Computed values

We ran DFT (LDA) on Al2InScO6 [R3] (remark: doubtful: it includes the strain energy of another functional's geometry) and found that its E_f is -3.1 eV/atom. We ran vdW-DF-C09 on a neutral missing copper atom (v_Cu) in GaCu2ScO4 [P-3m1] (supercell of 32 atoms) and found that its total spin moment per cell is 1 Bohr magnetons and its maximum spin magnetic moment on a single atom is 0.128 Bohr magnetons. When the (010) IrNbGe surface [Pnma] (5.9 Å slab) is calculated with revPBE, the vacuum work function is 4.5 eV. We ran DFT (r2SCAN) on a chlorine-on-nitrogen substitution (Cl_N) in δ′-Ti2N [I41/amd] (site fraction 1/10) and found that its N(E) within ~0.4 eV of EF is 0.491 states/eV per atom.